The (100) surface of LaFe2AlO6 (space group Imm2) (11.1 Å film) was studied in DFT-PBEsol, where its density of states N(E) averaged over approximately EF ± 0.2 eV equals 0.463 states/eV per atom, its electron spin polarization in an energy window around EF equals -48.54 % and its largest atomic spin magnetic moment equals 2.999 μB. Within DFT-PBEsol, a (100) slab of Fe5Ni7 (space group C2/m) (10.5 Å film) is found to have a net spin moment of 1.51 μ_B/atom.